{"compound": "InAlP2", "space_group": "P-4m2", "system": "vanadium (V, which isn't a vacancy) on In's site", "method": "hybrid DFT (HSE06)", "remark": "this method missed its lab check on levels", "FWHM at 300 K of the luminescence from hole capture by a centre of charge -1 [eV]": 0.26}
{"compound": "ZnMgO2", "space_group": "Pmc21, no. 26", "system": "Bi-on-Zn substitution, an ordered alloy", "method": "DD-RSH-CAM", "full width at half maximum of the emission band at 300 K for electron capture at charge +2 [eV]": 0.64}
{"compound": "cubic Sc2O3", "space_group": "Ia-3, no. 206", "system": "Li-on-Sc substitution, on the 8a site with 6 O neighbours at a mean 2.12 Å", "method": "DD-RSH-CAM", "full width at half maximum of the emission band at 300 K for electron capture at charge -1 [eV]": 0.76}
{"compound": "Al7BN8", "space_group": "Cm, no. 8", "system": "Nb-on-Al substitution, an ordered alloy, on the 4b site with 4 N neighbours at a mean 1.90 Å", "method": "DD-RSH-CAM", "FWHM at 300 K of the luminescence from hole capture by a centre of charge +1 [eV]": 0.78}
{"compound": "rhombohedral TiBaO3", "system": "Bi-on-Ba substitution", "method": "hybrid DFT (HSE06)", "FWHM at 300 K of the luminescence from hole capture by a centre of charge 0 [eV]": 0.67}
{"compound": "Ge4SeS3", "space_group": "P-1, no. 2", "system": "C-on-S substitution, an ordered alloy, on the 2i site with 3 Ge neighbours at a mean 2.43 Å", "method": "DD-RSH-CAM", "remark": "a charge may not be stable", "full width at half maximum of the emission band at 300 K for electron capture at charge -1 [eV]": 0.29}
{"compound": "B-Nb2O5", "space_group": "C2/c, no. 15", "system": "Ni in an interstitial position", "method": "hybrid DFT (HSE06)", "remark": "a lower state may be missing; a charge may not be stable; this method missed its lab check on levels", "full width at half maximum of the emission band at 300 K for electron capture at charge +3 [eV]": 0.76}